Computed values

A C substitutional on O complexed with a C substitutional on Al in α-Al2O3 (defect charge 0, electron spin 1/2, point symmetry ~C1) was studied in PBEsol on HSE06 geometries, where its net spin magnetization summed over all Al sites equals 0.09 electrons, its net spin magnetization summed over all C sites equals 0.65 electrons and its net spin magnetization summed over all O sites equals 0.26 electrons. A N self-interstitial complexed with a B substitutional on Al in 2H-AlN (charge q = +1, electron spin 1, symmetry ≈ Cs) was studied in DD-PBE0 on HSE06 geometries (remark: the ground state is unsure), where its net spin magnetization summed over all Al sites equals 0.11 electrons, its net spin magnetization summed over all B sites equals 0.05 electrons and its net spin magnetization summed over all N sites equals 1.83 electrons.